First-principles data

Task: estimate the DD-r2SCAN result for Zr-site In in monoclinic ZrO2 (spin magnetic moments of 2 and 1 μB in charge states +1 and 0, respectively) (remark: the same atoms are lower as another defect).
Answer: ΔQ in the one-dimensional configuration coordinate diagram (+1/0) 2.71 amu^½ Å and largest atomic displacement between the +1 and 0 charge states 0.18 Å